Formula, System, Method, Remark, Result
perovskite SrTiO3 with 1 Zr for Ti in 8 formula units, "stress-free, space group R3, pseudocubic axes a ≤ b ≤ c", DFT-LDA, the same calculation in PBEsol on the r2SCAN+rVV10 structure missed its lab check, ion-clamped dielectric constant in the a direction 5.90; high-frequency relative permittivity ε_∞ in the b direction 5.90; ε^∞_cc 5.90
cluster of 2 Ta atoms on the bare TaC(100) surface, most stable horizontal arrangement, r²SCAN+rVV10, -, "shortest Ta-Ta distance in the cluster 2.47 Å; minimum distance to surface C atoms 2.01 Å; Q_Bader of the cluster 0.65 e; cluster-projected net spin moment, Hirshfeld scheme 0.6 Bohr magnetons; cluster/support interaction energy with the isolated cluster kept at its adsorbed geometry (positive for attraction) 8.80 eV"
"amorphous mixed oxide of indium, gallium and zinc in the atomic proportions 1:4:1", "Zn atom (with a share of the trapped electrons; neighbours O at 1.99, 2.05, 2.15 and 2.20 Å; nearest metal Ga at 2.40 Å; 3.17 Å from the defect) at an O vacancy holding one H (charge -1; as H on metal; the missing O was bonded to 3 Ga; nearest metals Ga at 1.8 Å, Ga at 2.2 Å, Ga at 2.4 Å, Ga at 2.8 Å and Zn at 3.2 Å)", r2SCAN meta-GGA, "not checked against measurements; a learned potential made the glass; it may ionize in a larger cell; metals trap two of the electrons, and in HSE06 such forms are almost never as stable as charge +1; without the cell's charged background, about 0.2 eV higher per unit of positive charge; with the core hole its sign may differ", "ΔE_B(Zn 1s, initial state) with respect to the pristine-film Zn average 0.02 eV; initial-state chemical shift of the Zn 1s XPS binding energy from the same atom's defect-free value -0.20 eV"
m-ZrO₂, "C(O)-Mg(Zr) associate, charge +2, on the O site with 3 Zr at 2.05 to 2.16 Å, atom: Mg with 6 O at 1.96 to 2.45 Å and 1 C at 2.35 Å, part of the defect", HSE06 ΔSCF on r²SCAN geometries, "such values missed their lab check, which had only other elements; the frozen core may make Mg's shifts 10 to 20% too large", Mg 2p core-level binding energy shift relative to substitutional Mg on the Zr site in charge state -2 0.99 eV
Cu2O(100) with 5.6 bridging OH per nm² (a model of copper's native oxide), "reaction O-H* + CoCp(CO)2 → O-Co(CO)2* + CpH (CoCp(CO)2 = dicarbonyl(cyclopentadienyl)cobalt), 1.43 nm² cell", optB88-vdW//r²SCAN+rVV10, not checked against measurements; a structure isn't fully relaxed, "reaction energy including product desorption, relative to the separated reactants 0.89 eV; ΔE_des (gaseous product) 0.74 eV"
bare silicon (001) surface with a 2×1 reconstruction, "gain peak (mostly the Ge-H stretch of GeH bonded to three Si) in the infrared difference spectrum (after less before, reacting groups only, field normal to the surface, 20 cm-1 line width) of the step AsH3(g) → AsH2* + H* (at neighbouring atoms of two dimers in one row (bare Ge and bare Ge)), A_cell = 2.4 nm²", r²SCAN+rVV10, the product may have lower forms, harm. freq. 2090 cm^-1
gaseous CuCl(vtms), name: chloro(vinyltrimethylsilane)copper, ωB97X-D3(BJ), -, Cu Hirshfeld charge 0.36 e; Cl Hirshfeld charge -0.45 e; Hirshfeld charge on the vinyltrimethylsilane ligand 0.08 e
a-SiO₂ slab with 4.1 surface OH per nm², "reaction [C2H3O2]* + WF6 → F* + [C2H3O2]WF5 at a full inhibitor layer of acetic acid (bound by AcOH + OH* → C2H3O2* + H2O; 3.4 per nm²), less one molecule per cell,, slab cell with a surface area of 1.45 nm²", r²SCAN+rVV10, an unconfirmed saddle; one patch of a glass that a learned potential made; the slab has a lower form, d(W–O) of the reacting pair at the TS 2.05 Å; d(F–Si) of the reacting pair at the TS 2.00 Å; d(W–F) of the reacting pair at the TS 2.06 Å; d(O–Si) of the reacting pair at the TS 2.80 Å